1. MgMoN2(0001) covered by MnAl(201), coincidence cell 3: r2SCAN+rVV10 (remark: this method failed a lab check: work of separation) W_sep 2.43 J/m2
2. SrMg2As2(10-11) covered by ThIr5(10-10): r2SCAN+rVV10 (remark: this method failed a lab check: work of separation) W_sep 1.72 J/m2